compound & symmetry & case & method & result \\
\hline
Sr3HfNb2O9 & P4/mmm & neutral niobium vacancy, calculated in a cell of 30 atoms & r²SCAN+SOC & D(E) averaged from about 0.4 eV below to about 0.4 eV above EF 0.410 states/eV per atom \\
Sn3Si2GeN8 & Cm & - & PBEsol & hardness (Vickers, empirical estimate) 18.22 GPa; aggregate compressional wave velocity VP 7.647 km s⁻¹; transverse acoustic velocity vT in polycrystalline form 4.330 km s⁻¹; Debye temperature from elastic wave velocities 644.5 K \\